DFT results

Cr₃GaSe₅ in C2/m by r²SCAN -> electron band mass 2.70 m0